{"formula": "orthorhombic Sr₅NbN₅", "sg": "Pbcm, No. 57", "xc": "hybrid DFT (HSE06)", "calculated band gap Eg [eV]": 1.5}
{"formula": "tetragonal Li₂SiP₂", "sg": "I4̄2d, No. 122", "xc": "DFT (r2SCAN)", "calculated minimum direct energy gap [eV]": 1.92}